Calculated properties

* MoNbN [P3m1]: r2SCAN meta-GGA formation energy per atom -0.5 eV atom⁻¹
* GaNiIr2Ti3Si2 [Amm2]: DFT (PBEsol) formation energy per atom -0.8 eV atom⁻¹